Simulation summary

1. initially clean Al(111) with 1.2 Br atoms added per nm², recoil ejection of Br from the surface, outermost Br atom with 1 Br-Al bond to the surface, recoil along the outward surface normal, 0.83 nm² cell, 0 K: DFT (r2SCAN) Br–Al bond length to the surface before the recoil 2.37 Å, Bader effective charge of the struck bromine atom before momentum transfer -0.78 e, mean partial charge from Bader analysis on the aluminum attached to it before momentum transfer 0.74 e